r²SCAN run on ZrRhPt (space group P6_3/mmc) finished: elastic stiffness constant C11 = 307 GPa, elastic stiffness constant C12 = 203 GPa, elastic stiffness constant C13 = 129 GPa, elastic stiffness constant C33 = 359 GPa, elastic stiffness constant C44 = 24.6 GPa
r²SCAN run on Pt2InSb (space group P-6m2), 121Sb Mössbauer spectroscopy finished: Sb isomer shift relative to InSb = 0.04 mm/s, signed quadrupole coupling constant (QCC) of Sb = -0.67 mm/s, Sb-site V_zz = 1.53 ×10²¹ V/m², electric field gradient asymmetry η at the antimony nucleus = 0.00